Computed values

Compound & Space group & Case & Functional & Result \\
\hline
AgZnGaS₃ (silver zinc gallium sulfide) & No. 8 & - & DFT-r2SCAN & c_V(298 K) 0.400 J/g·K \\
BaPdF₄ (barium palladium fluoride) & No. 140 & mobile electrons & r²SCAN + SOC & thermoelectric power (TEP) at 900 K with doping of 1e+18 per cubic centimetre -776 uV/K; thermoelectric power (TEP) at 900 K with doping of 1e+19 per cubic centimetre -578 uV/K; thermoelectric power (TEP) at 900 K with doping of 1e+20 per cubic centimetre -380 uV/K; thermoelectric power (TEP) at 900 K with doping of 1e+21 per cubic centimetre -185 uV/K \\